Computed values

A N atom occupying an O lattice site (N_O) in alpha-quartz germanium(IV) oxide (P3121, no. 152) (charge 0, spin 1/2, about C1 symmetry, nucleus: Ge with 3 O at 1.74 to 1.75 Å and 1 N at 1.82 Å, 1.82 Å from the atom with the most spin, mean of 2 alike) was studied in HSE06 hybrid DFT, where its ⁷³Ge quadrupolar coupling constant equals 17.6 MHz, its asymmetry parameter η equals 0.51, its site spin magnetisation (Voronoi-cell integration) equals 0.002 electrons, its PAW-sphere s spin population of the atom equals -0.007 electrons, its local p-channel spin population (PAW-sphere projection) equals -0.011 electrons and its integrated d spin density inside the atomic PAW sphere equals 0.009 electrons.
Within DD-PBE0 on HSE06 geometries, the Ge–vacancy complex (Ge_Al–V_Al) in α-aluminum(III) oxide (R-3c, no. 167) (charge -1, spin 1/2, about C1 symmetry, nucleus: Ge with 6 O at 1.84 to 1.95 Å, part of the defect, 5.46 Å from the atom with the most spin) is found to have a ⁷³Ge quadrupolar coupling constant of -8.53 MHz and a site spin magnetisation (Voronoi-cell integration) of 0.000 electrons.
The Ge–N complex (Ge_In–N_O) in bixbyite diindium trioxide (Ia-3, no. 206) (charge +1, spin 1/2, on the In site with 6 O at a mean 2.18 Å, about C1 symmetry, nucleus: Ge with 5 O at 1.93 to 1.99 Å and 1 N at 1.96 Å, part of the defect, 1.96 Å from the atom with the most spin) was studied in r2SCAN on HSE06 geometries (remark: this charge is never the stable one), where its ⁷³Ge quadrupolar coupling constant equals 30.4 MHz and its site spin magnetisation (Voronoi-cell integration) equals -0.010 electrons.
The Ge–Ge complex (Ge_Si–Ge_Si) in α-quartz silicon(IV) oxide (charge -1, spin 1/2, about C1 symmetry, nucleus: Ge with 4 O at 1.72 to 1.75 Å, part of the defect, 2.87 Å from the atom with the most spin) was studied in r2SCAN on HSE06 geometries (remark: this charge is never the stable one), where its ⁷³Ge quadrupolar coupling constant equals 37.9 MHz and its site spin magnetisation (Voronoi-cell integration) equals 0.022 electrons.
Ge on Si's site next to a vacancy of N in beta-Si3N4 (P63/m) (charge -2, spin 1/2, on the N site with 3 Si at a mean 1.74 Å, about Cs symmetry, nucleus: Ge with 3 N at 2.01 to 2.15 Å and 2 Si at 2.43 Å, part of the defect and with the most spin) was studied in r2SCAN on HSE06 geometries, where its ⁷³Ge quadrupolar coupling constant equals 47.2 MHz and its site spin magnetisation (Voronoi-cell integration) equals 0.329 electrons.